DFT results

r2SCAN gives the Si–O complex (Si_Hf–O_i) in m-HfO2 (charge 0, at a 4-fold site of O, C1 symmetry, local vibrational mode: the highest of 2, mainly a stretch of O-O) a share of the mode's kinetic energy (on an O 1.44 Å from the defect's O) of 0.52 and a share of the mode's kinetic energy (on the defect's O) of 0.46.
r2SCAN predicts that the H–H complex (H_i–H_i) in rock-salt MgO (charge 0, C3v symmetry, local vibrational mode: the highest of 4, mainly a stretch of H-H) (remark: the structure may be metastable in r2SCAN; the structure changed as it relaxed) has a share of the mode's kinetic energy (on one of the defect's two H) of 0.67, a share of the mode's kinetic energy (on the other of the defect's two H) of 0.33 and an angle of the motion from a ⟨111⟩ direction (for one of the defect's two H) of 0 degrees.
r2SCAN predicts that B on Si's site in β-Si3N4 (P63/m) (charge 0, Cs symmetry, local vibrational mode: the 2nd highest of 2, in a phonon gap) has a share of the mode's kinetic energy (on the defect's B) of 0.27, a share of the mode's kinetic energy (on an N 1.59 Å from the defect's B, the higher in share of 2 such) of 0.23, a share of the mode's kinetic energy (on an N 1.59 Å from the defect's B, the lower in share of 2 such) of 0.20 and an angle of the motion from the c axis (for the defect's B) of 1 degrees.
r2SCAN predicts that the Si–H complex (Si_In–H_i) in c-In2O3 (charge +2, C1 symmetry, local vibrational mode: the 2nd highest of 7, a bend or wag of H across its bond to O) has a share of the mode's kinetic energy (on the defect's H) of 0.94, a share of the mode's kinetic energy (on an O 0.98 Å from the defect's H) of 0.04 and an angle of the motion from a ⟨110⟩ direction (for the defect's H) of 26 degrees.
r2SCAN gives a vacancy of O next to interstitial H in Si2N2O (Cmc21) (charge +1, Cs symmetry, local vibrational mode: the 2nd highest of 2, a bend or wag of H across its bonds to Si and Si, in a phonon gap) (remark: the H fills the vacancy) a share of the mode's kinetic energy (on the defect's H) of 0.66, a share of the mode's kinetic energy (on a Si 1.70 Å from the defect's H) of 0.03 and a share of the mode's kinetic energy (on a Si 1.71 Å from the defect's H) of 0.02.
r2SCAN predicts that H at an interstitial site (H_i) in rhombohedral perovskite LaAlO3 (charge +1, C1 symmetry, local vibrational mode: the 3rd highest of 3, a bend or wag of H across its bond to O) has a share of the mode's kinetic energy (on the defect's H) of 0.87, a share of the mode's kinetic energy (on an O 0.98 Å from the defect's H) of 0.02 and an angle of the motion from the c axis (for the defect's H) of 67 degrees.
r2SCAN gives the C–Li complex (C_Si–Li_i) in low quartz (SiO2) (charge 0, C1 symmetry, local vibrational mode: the highest of 3, mainly a stretch of O-C) a share of the mode's kinetic energy (on an O 1.33 Å from the defect's C) of 0.46, a share of the mode's kinetic energy (on the defect's C) of 0.38 and an angle of the motion from the c axis (for the defect's C) of 51 degrees.
r2SCAN gives the Sc–H complex (Sc_Si–H_i) in 4H-SiC (4H polytype, charge 0, Cs symmetry, local vibrational mode: the highest of 4, mainly a stretch of C-H) a share of the mode's kinetic energy (on the defect's H) of 0.93, a share of the mode's kinetic energy (on a C 1.08 Å from the defect's H) of 0.07 and an angle of the motion from the c axis (for the defect's H) of 68 degrees.
r2SCAN predicts that the Pt–O complex (Pt_Si–O_i) in diamond cubic Si (Fd-3m) (charge +1, Cs symmetry, local vibrational mode: the 2nd highest of 2, mostly of atoms other than the defect's O) has a share of the mode's kinetic energy (on a Si 1.62 Å from the defect's O) of 0.51 and a share of the mode's kinetic energy (on a Si 1.61 Å from the defect's O) of 0.44.
r2SCAN gives the N–H complex (N_O–H_i) in monoclinic ZrO2 (P2_1/c) (charge +2, at a 3-fold site of O, C1 symmetry, local vibrational mode: the highest of 3, mainly a stretch of N-H) a share of the mode's kinetic energy (on the defect's H) of 0.93 and a share of the mode's kinetic energy (on the defect's N) of 0.07.
r2SCAN gives the C–N complex (C_O–N_O) in β-Ga2O3 (C2/m) (charge +3, at a 3-fold site of O, C1 symmetry, local vibrational mode: the 2nd highest of 2, mainly a stretch of O-C) (remark: the structure may be metastable in r2SCAN) a share of the mode's kinetic energy (on the defect's C) of 0.65, a share of the mode's kinetic energy (on an O 1.37 Å from the defect's C) of 0.28 and a share of the mode's kinetic energy (on the defect's N) of 0.03.
r2SCAN gives the C–O complex (C_Al–O_i) in alpha-Al2O3 (R-3c) (charge -3, C1 symmetry, local vibrational mode: the highest of 3, shared by the defect's O and C) a share of the mode's kinetic energy (on the defect's C) of 0.61, a share of the mode's kinetic energy (on the defect's O) of 0.35 and an angle of the motion from the c axis (for the defect's C) of 84 degrees.
r2SCAN gives the Si–N complex (Si_Ga–N_i) in wurtzite GaN (P6_3mc) (charge 0, Cs symmetry, local vibrational mode: the 9th highest of 11, in a phonon gap) a share of the mode's kinetic energy (on the defect's Si) of 0.35, a share of the mode's kinetic energy (on an N 1.79 Å from the defect's Si, the higher in share of 2 such) of 0.09, a share of the mode's kinetic energy (on an N 1.77 Å from the defect's Si) of 0.09, a share of the mode's kinetic energy (on a Ga 1.86 Å from the defect's N) of 0.06, a share of the mode's kinetic energy (on the defect's N) of 0.06 and a share of the mode's kinetic energy (on an N 1.79 Å from the defect's Si, the lower in share of 2 such) of 0.06.
r2SCAN gives the Sn–H complex (Sn_Ge–H_i) in zinc-blende Si0.5Ge0.5 (F-43m) (an ordered alloy, charge -1, C3v symmetry, local vibrational mode: the highest of 4, mainly a stretch of Si-H) (remark: the cell may be too small) a share of the mode's kinetic energy (on the defect's H) of 0.98 and an angle of the motion from a ⟨111⟩ direction (for the defect's H) of 0 degrees.
r2SCAN predicts that the vacancy–H complex (V_S–H_i) in 2H-WS2 (2H polytype, at the measured lattice, charge +1, C3v symmetry, local vibrational mode: the highest of 2) has a share of the mode's kinetic energy (on the defect's H) of 0.99 and an angle of the motion from the c axis (for the defect's H) of 1 degrees.
r2SCAN gives the vacancy–H complex (V_N–H_i) in wurtzite AlN (P6_3mc) (charge 0, Cs symmetry, local vibrational mode: the 2nd highest of 3, a bend or wag of H across its bonds to Al and Al) a share of the mode's kinetic energy (on the defect's H) of 0.86 and an angle of the motion from the c axis (for the defect's H) of 79 degrees.
r2SCAN gives O on As's site next to interstitial H in zinc-blende AlAs (F-43m) (charge 0, Cs symmetry, local vibrational mode: the highest of 10 found about its light atoms, mainly a stretch of Al-H) (remark: further local modes may be missing) a share of the mode's kinetic energy (on the defect's H) of 0.98 and an angle of the motion from a ⟨111⟩ direction (for the defect's H) of 16 degrees.
r2SCAN gives the Na–H complex (Na_Zn–H_i) in zinc-blende ZnS (charge 0, C3v symmetry, local vibrational mode: the 5th highest of 8, 2-fold degenerate, in a phonon gap) a share of the mode's kinetic energy (on the defect's Na) of 0.29, a share of the mode's kinetic energy (on an S 2.53 Å from the defect's Na, the highest in share of 3 such) of 0.14, a share of the mode's kinetic energy (on an S 2.53 Å from the defect's Na, the 2nd highest in share of 3 such) of 0.14, a share of the mode's kinetic energy (on an S 2.53 Å from the defect's Na, the 3rd highest in share of 3 such) of 0.14, a share of the mode's kinetic energy (on a Zn 2.81 Å from the defect's Na, the highest in share of 3 such) of 0.04 and a share of the mode's kinetic energy (on a Zn 2.81 Å from the defect's Na, the 2nd highest in share of 3 such) of 0.04.
r2SCAN gives Sc on Hf's site next to interstitial H in HfZrO4 (Pc) (polar orthorhombic phase, Hf and Zr in alternate (001) planes, charge 0, C1 symmetry, local vibrational mode: the 3rd highest of 3, a bend or wag of H across its bond to O) (remark: may lie within the host's longitudinal optical band) a share of the mode's kinetic energy (on the defect's H) of 0.70 and a share of the mode's kinetic energy (on an O 0.97 Å from the defect's H) of 0.07.
r2SCAN predicts that H at an interstitial site (H_i) in InGaZnO4 (P2/m) (Ga and Zn ordered in rows, charge +1, C1 but nearly Cs symmetry, local vibrational mode: the 2nd highest of 3, a bend or wag of H across its bond to O) has a share of the mode's kinetic energy (on the defect's H) of 0.90 and a share of the mode's kinetic energy (on an O 0.97 Å from the defect's H) of 0.05.
r2SCAN predicts that the Sb–H complex (Sb_Ge–H_i) in α-Ge (at the measured lattice, charge 0, C3v symmetry, local vibrational mode: the highest of 2, mainly a stretch of Ge-H) (remark: the cell may be too small) has a share of the mode's kinetic energy (on the defect's H) of 0.99 and an angle of the motion from a ⟨111⟩ direction (for the defect's H) of 0 degrees.
r2SCAN gives the C–H complex (C_i–H_i) in C (Fd-3m) (charge +1, Cs symmetry, local vibrational mode: the highest of 6 found about its light atoms, mainly a stretch of C-H) a share of the mode's kinetic energy (on the defect's H) of 0.94, a share of the mode's kinetic energy (on the defect's C) of 0.06 and an angle of the motion from a ⟨110⟩ direction (for the defect's H) of 4 degrees.
r2SCAN gives N on S's site next to interstitial H in 2H-MoS2 (P63/mmc) (2H polytype, at the measured lattice, charge 0, C3v symmetry, local vibrational mode: the 3rd highest of 5) a share of the mode's kinetic energy (on the defect's N) of 0.81, a share of the mode's kinetic energy (on the defect's H) of 0.06, a share of the mode's kinetic energy (on a Mo 2.09 Å from the defect's N, the highest in share of 3 such) of 0.03, a share of the mode's kinetic energy (on a Mo 2.09 Å from the defect's N, the 2nd highest in share of 3 such) of 0.03, a share of the mode's kinetic energy (on a Mo 2.09 Å from the defect's N, the 3rd highest in share of 3 such) of 0.03 and an angle of the motion from the c axis (for the defect's N) of 0 degrees.